{"compound": "gold tin arsenide AuSnAs", "space_group": "P3m1", "system": "(11-20) face, 9.8 Å thick film", "method": "optB88-vdW", "electronic DOS in a window of about ±0.2 eV centered on the Fermi energy [states/eV per atom]": 0.565}